DFT results

crystal; space group; system; method; remark; result
3C-SiC; -; Ga dopant on a Si site (Ga(Si)), 3C polytype, charge 0, spin 1/2, about C3v symmetry, nucleus: C with 3 Si at 1.85 to 1.87 Å and 1 Ga at 1.98 Å, 3.29 Å from the atom with the most spin, mean of 3 alike; r2SCAN on HSE06 geometries; -; net spin on the atom (in its Voronoi cell) 0.044 electrons
monoclinic HfO2; P21/c; Si–Sc complex (Si(Hf)–Sc(Hf)), charge -2, spin 1/2, about C1 symmetry, nucleus: Sc with 7 O at 2.05 to 2.31 Å, part of the defect, 2.88 Å from the atom with the most spin; PBEsol on HSE06 geometries; -; net spin on the atom (in its Voronoi cell) 0.003 electrons
tetragonal O4 Si1 Zr1; I41/amd; vacancy–La complex (V(O)–La(Zr)), charge -2, spin 1/2, about Cs symmetry, nucleus: Zr with 7 O at 2.13 to 2.32 Å, with the most spin; DD-PBE0 on HSE06 geometries; -; net spin on the atom (in its Voronoi cell) 0.527 electrons
monoclinic ZrO2; P21/c; Y–Cl complex (Y(Zr)–Cl(O)), charge -1, spin 1/2, on the O site with 3 Zr at a mean 2.09 Å, about C1 symmetry, nucleus: Y with 6 O at 2.16 to 2.35 Å and 1 Cl at 2.67 Å, part of the defect, 3.65 Å from the atom with the most spin; PBEsol on HSE06 geometries; -; net spin on the atom (in its Voronoi cell) 0.003 electrons
Si; -; Zn–S complex (Zn(Si)–S(Si)), charge +1, spin 1/2, about Cs symmetry, nucleus: Zn with 3 Si at 2.34 to 2.41 Å and 1 S at 2.59 Å, part of the defect, 2.41 Å from the atom with the most spin; HSE06; probably depends on the cell's size; "net spin on the atom (in its Voronoi cell) 0.117 electrons; net s spin on the atom (in its PAW sphere) -0.003 electrons; net p spin on the atom (in its PAW sphere) 0.058 electrons; net d spin on the atom (in its PAW sphere) 0.008 electrons"
sinoite (Si2N2O); -; Co dopant on a Si site (Co(Si)), charge -2, spin 3/2, about C1 symmetry, nucleus: Si with 1 O at 1.64 Å and 3 N at 1.64 to 1.74 Å, 2.98 Å from the atom with the most spin; PBEsol on HSE06 geometries; -; net spin on the atom (in its Voronoi cell) 0.009 electrons
GaP (gallium phosphide); -; S–S complex (S(P)–S(P)), charge +1, spin 1/2, about C2v symmetry, nucleus: P with 4 Ga at 2.35 to 2.36 Å, 9.75 Å from the atom with the most spin, mean of 2 alike; PBEsol on HSE06 geometries; this charge is never the stable one; net spin on the atom (in its Voronoi cell) 0.008 electrons
HfZrO4 (hafnium zirconium oxide); Pc; Cr dopant on a Hf site (Cr(Hf)), polar orthorhombic phase, Hf and Zr in alternate (001) planes, charge -2, spin 2, about C1 symmetry, nucleus: Hf with 7 O at 2.04 to 2.29 Å, 3.69 Å from the atom with the most spin; HSE06; -; "net spin on the atom (in its Voronoi cell) 0.005 electrons; net d spin on the atom (in its PAW sphere) 0.005 electrons"